Ca3ZnCu2O6 (P2/m) by r²SCAN -> electronic density of states near the Fermi level (within about 0.4 eV) 0.139 states/eV per atom
beta-cristobalite SiO2 (Fd-3m, no. 227), +1% biaxial strain parallel to (110) by GGA-PBE -> calculated band gap 5.26 eV [measured: unstrained SiO2 (amorphous, fused silica): band gap 9.0 eV (298 K)]
RuNi2Si6 (P-3m1, no. 164), +1.6% biaxial strain parallel to (0001) by LDA -> calculated band gap 0.00 eV
ordered Ga0.75Al0.25N (P3m1, no. 156), +0.5% biaxial strain parallel to (0001) by GLLB-SC -> hole conductivity effective mass (directional harmonic mean) 0.551 m_e
YAu3 (Pm-3m, no. 221) by PET-OMat-S (machine-learned potential) -> formation energy from the elements -0.58 eV/atom
L12 VRh3, uniaxial strain ∥ [001]: +0.8% by GGA-PBE -> electronic density of states near the Fermi level (within about 0.2 eV) 0.602 states/eV per atom, average electron speed at the Fermi level 4.796 10⁵ m/s
WS2 (P6_3/mmc, no. 194), +1.5% biaxial strain parallel to (0001) by GFN1-xTB (tight binding) -> E(ε) − E(0) 5.540 meV/atom, average in-plane stress (σxx + σyy)/2 (tensile > 0) 3.381 GPa
Sn5C4Ge (R3m), -0.75% biaxial strain in the (0001) plane by rev-vdW-DF2 -> unit-cell edge length a 3.643 Å, lattice constant c 47.64 Å, ρ_calc 6.499 g/cm^3, mean NN distance 2.246 Å, shortest bond length from Ge to its first coordination sphere 2.587 Å, d_max from Ge to its first coordination shell 2.699 Å
ZrSnO4 (Pc, no. 7) by GGA-PBE -> CBM effective mass 0.53 m_e
Zn5Ge (R32) by GGA-PBE -> electronic density of states near the Fermi level (within about 0.2 eV) 0.223 states/eV per atom
Ga4AlP2As3 (R3m), -2.25% biaxial strain in the (0001) plane by PET-OMat-S+D3(BJ) (machine-learned potential) -> atomic volume 21.1 A^3/atom
α-Al2O3, at 10 gigapascals by LDA -> minimum optical phonon frequency ω_min at the Γ point (imaginary modes negative) 326.2 cm⁻¹
Sb2Se3, sheet by GGA-PBEsol -> ionization potential (IP) 5.41 eV
ordered PdNiSi0.5Ge1.5 (Pm, no. 6), -1.5% biaxial strain parallel to (001) by GGA-PBEsol -> unit-cell edge length a 5.402 Å, lattice constant b 3.433 Å, lattice constant c 6.062 Å, ρ_calc 8.511 g/cm^3, mean NN distance 2.378 Å, shortest bond length from Ge to its first coordination sphere 2.385 Å
GeSiCSn (Cm, no. 8) by LDA -> atomic volume 17.5 A^3/atom
Fe2ReOsO8 (P2_1/m, no. 11) by PBE+U -> formation energy from the elements -1.71 eV/atom